Relaxed structures from a DFT study of the aqueous equilibrium [Cr(C2O4)(H2O)4]⁺ + C2O4²⁻ ⇌ [Cr(C2O4)2(H2O)2]⁻ + 2 H2O; ligand, in any protonation state: oxalate

They can include metastable forms and fragments. Learned potentials proposed many of the starting structures.

A dissolved species (4 C, 1 Cr, 4 H and 10 O atoms, charge -1, quartet), relaxed in B3LYP-D4 in a continuum of water:
19
pbc="F F F"
Cr 0.063 -0.239 -0.079
O -1.783 -0.922 -0.067
C -2.432 -0.761 1.039
O -3.589 -1.105 1.248
C -1.584 -0.063 2.15
O -0.388 0.238 1.766
O -2.052 0.155 3.262
O -0.41 1.536 -0.742
C 0.567 2.382 -0.829
O 0.474 3.537 -1.224
C 1.939 1.788 -0.373
O 1.86 0.555 0.003
O 2.959 2.468 -0.393
O 0.334 -0.873 -2.019
O 0.773 -2.061 0.549
H 0.235 -0.182 -2.697
H 1.179 -1.316 -2.211
H 1.659 -2.312 0.237
H 0.197 -2.826 0.38

A dissolved species (4 C, 1 Cr, 4 H and 10 O atoms, charge -1, quartet), relaxed in B3LYP-D4 in a continuum of water:
19
pbc="F F F"
Cr -0.077 -0.254 -0.021
O -0.77 1.472 0.577
C -1.66 2.017 -0.188
O -2.204 3.096 0.01
C -2.009 1.152 -1.441
O -2.839 1.53 -2.26
O -1.345 0.045 -1.494
O 1.43 0.584 -0.946
C 2.534 0.652 -0.276
O 3.584 1.137 -0.68
C 2.425 0.038 1.156
O 1.249 -0.432 1.419
O 3.387 0.025 1.915
O -1.539 -1.224 1.057
O 0.48 -2.085 -0.774
H -2.2 -0.644 1.474
H -0.239 -2.651 -1.105
H 1.015 -2.643 -0.184
H -1.223 -1.817 1.76

A dissolved species (4 C, 1 Cr, 4 H and 10 O atoms, charge -1, quartet), relaxed in B3LYP-D4 in a continuum of water:
19
pbc="F F F"
Cr 0.058 0.18 0.174
O 1.987 0.225 -0.213
C 2.532 -0.92 -0.455
O 3.713 -1.111 -0.722
C 1.521 -2.11 -0.375
O 0.316 -1.738 -0.085
O 1.881 -3.264 -0.573
O -0.453 0.453 -1.696
C -1.722 0.444 -1.94
O -2.237 0.596 -3.042
C -2.594 0.214 -0.664
O -1.892 0.081 0.413
O -3.817 0.174 -0.732
O 0.427 -0.083 2.181
O 0.012 2.205 0.508
H -0.061 0.5 2.788
H 0.297 -0.988 2.513
H 0.794 2.597 0.931
H -0.761 2.546 0.991

A dissolved species (4 C, 1 Cr, 4 H and 10 O atoms, charge -1, quartet), relaxed in B3LYP-D4 in a continuum of water:
19
pbc="F F F"
Cr 0.174 -0.002 0.119
O -0.665 1.349 1.269
C -1.895 1.117 1.594
O -2.593 1.83 2.305
C -2.452 -0.21 0.986
O -1.588 -0.842 0.261
O -3.601 -0.575 1.206
O 0.933 -1.352 -1.086
C 0.795 -1.113 -2.35
O 1.195 -1.827 -3.261
C 0.04 0.225 -2.642
O -0.317 0.854 -1.571
O -0.167 0.597 -3.791
O 1.955 1.033 0.103
O 0.79 -1.049 1.782
H 1.137 -0.517 2.519
H 2.04 1.723 0.783
H 2.766 0.5 0.158
H 1.454 -1.74 1.614

A dissolved species (4 C, 1 Cr, 4 H and 10 O atoms, charge -1, quartet), relaxed in B3LYP-D4 in a continuum of water:
19
pbc="F F F"
Cr 0.061 -0.233 -0.085
O -1.783 -0.926 -0.057
C -2.421 -0.773 1.056
O -3.574 -1.123 1.275
C -1.565 -0.076 2.162
O -0.373 0.23 1.767
O -2.023 0.135 3.279
O -0.426 1.544 -0.733
C 0.544 2.396 -0.818
O 0.442 3.554 -1.203
C 1.923 1.808 -0.375
O 1.853 0.571 -0.009
O 2.938 2.494 -0.395
O 0.318 -0.842 -2.034
O 0.779 -2.059 0.519
H 0.387 -0.129 -2.693
H 1.069 -1.437 -2.204
H 1.657 -2.314 0.19
H 0.195 -2.821 0.36

A dissolved species with 12 outer waters (4 C, 1 Cr, 28 H and 22 O atoms, charge -1, quartet), relaxed in B3LYP-D4 in a continuum of water:
55
pbc="F F F"
Cr -0.081 0.406 0.987
O -1.85 -0.404 1.265
C -2.287 -0.426 2.471
O -3.358 -0.92 2.827
C -1.32 0.25 3.491
O -0.254 0.715 2.948
O -1.599 0.31 4.689
O -0.821 2.206 0.628
C 0.033 3.162 0.583
O -0.236 4.351 0.4
C 1.509 2.694 0.781
O 1.627 1.406 0.851
O 2.429 3.498 0.848
O -0.172 0.007 -0.973
O 0.805 -1.35 1.372
H 0.079 0.751 -1.608
H 0.314 -0.808 -1.293
H 1.65 -1.587 0.901
H 0.207 -2.156 1.323
O 2.447 3.668 -2.347
H 2.092 4.506 -1.962
H 3.015 3.304 -1.65
O 1.338 5.93 -1.228
H 1.999 6.432 -0.727
H 0.82 5.442 -0.547
O 3.541 0.386 -1.03
H 3.123 0.254 -1.908
H 2.857 0.806 -0.47
O 2.995 -2.035 0.013
H 3.729 -2.51 0.43
H 3.361 -1.184 -0.35
O -0.75 -3.487 1.235
H -0.969 -3.613 0.279
H -1.597 -3.279 1.66
O -3.761 -0.706 6.12
H -4.409 -1.087 5.51
H -3.041 -0.379 5.536
O 1.044 -2.175 -1.929
H 0.319 -2.837 -1.843
H 1.728 -2.4 -1.263
O -2.697 -1.384 -1.613
H -1.989 -0.787 -1.303
H -3.332 -1.461 -0.862
O -1.216 -3.624 -1.459
H -1.596 -4.383 -1.925
H -1.847 -2.862 -1.588
O 0.542 1.743 -2.8
H 1.125 1.085 -3.239
H 1.163 2.477 -2.564
O -4.576 -1.763 0.422
H -4.187 -1.522 1.294
H -4.785 -2.707 0.495
O 2.277 -0.291 -3.478
H 2.735 -0.575 -4.283
H 1.825 -1.088 -3.118

A dissolved species with 12 outer waters (4 C, 1 Cr, 28 H and 22 O atoms, charge -1, quartet), relaxed in B3LYP-D4 in a continuum of water:
55
pbc="F F F"
Cr 0.75 -0.545 0.429
O -1.076 -1.148 0.89
C -1.325 -1.257 2.15
O -2.391 -1.617 2.64
C -0.108 -0.883 3.051
O 0.966 -0.633 2.389
O -0.226 -0.837 4.274
O 0.261 1.363 0.553
C 1.22 2.21 0.391
O 1.098 3.43 0.425
C 2.604 1.538 0.145
O 2.544 0.243 0.131
O 3.617 2.206 -0.007
O 0.3 -0.458 -1.543
O 1.317 -2.463 0.252
H -0.652 -0.122 -1.711
H 0.347 -1.34 -1.984
H 2.24 -2.776 0.508
H 1.045 -2.904 -0.588
O -2.245 1.196 4.557
H -3.129 0.831 4.716
H -1.645 0.427 4.621
O -4.457 -1.628 0.732
H -4.018 -2.054 -0.029
H -3.781 -1.689 1.444
O 0.142 -3.108 -2.102
H 0.263 -3.707 -2.853
H -0.826 -3.071 -1.905
O -2.08 0.379 -2.087
H -1.893 1.197 -2.609
H -2.659 0.652 -1.326
O -2.379 -2.415 -1.227
H -2.477 -1.639 -1.807
H -1.942 -2.033 -0.433
O 2.904 5.473 -0.186
H 3.798 5.108 -0.264
H 2.344 4.695 0.028
O -3.739 0.997 -0.028
H -4.044 0.11 0.268
H -3.198 1.353 0.719
O 3.705 -3.254 0.975
H 4.281 -2.541 0.592
H 3.972 -4.072 0.53
O 4.97 -1.077 -0.013
H 4.134 -0.555 -0.024
H 5.234 -1.15 -0.943
O -2.104 2.088 1.889
H -1.238 1.835 1.509
H -2.118 1.735 2.807
O 1.367 1.807 -2.825
H 1.97 1.587 -3.551
H 1.141 0.948 -2.409
O -1.199 2.602 -3.443
H -0.244 2.378 -3.318
H -1.341 2.586 -4.401
